| Formula | System | Functional | Remark | ¹⁷O quadrupole coupling constant (C_Q) [MHz] | Asymmetry parameter of the nuclear quadrupole interaction |
|---|---|---|---|---|---|
| underdense amorphous InGaZnO4 of density 5.24 g/cm³ | O atom (bonded to 2 In and 1 Ga; 3.19 Å from the defect) at an O vacancy holding two H (charge 0; as two H on metals; the missing O was bonded to 2 In and 2 Zn; nearest metals Zn at 2.1 Å, In at 2.2 Å, Zn at 2.6 Å, In at 3.2 Å and Ga at 3.4 Å) | r2SCAN | such values missed their lab check; a learned potential made the glass; includes a lasting rearrangement of the glass | 4.94 | 0.32 |